| Crystal | Symmetry | Case | Functional | Electronic density of states near the Fermi level (within about 0.2 eV) [states/eV per atom] |
|---|---|---|---|---|
| rocksalt niobium(IV) carbide | Fm-3m | - | GGA-PBE | 0.362 |
| 4H-Ag | P63/mmc | started as P63/mmc | rSCAN | 0.263 |